Computed values

antifluorite K2Se [Fm-3m] by DFT (PBEsol) -> bulk elastic modulus 18 GPa
GeSiC2 [R3m], (0001) biaxial strain, ε = +0.8% by DFT (PBEsol) -> bulk elastic modulus 171 GPa
Al2ScN3 [P3m1], ε_[0001] = +1%, uniaxial by DFT (PBEsol) -> bulk elastic modulus 172 GPa
antifluorite Na2Se [Fm-3m], (110) biaxial strain, ε = -2% by DFT (PBEsol) -> bulk elastic modulus 28 GPa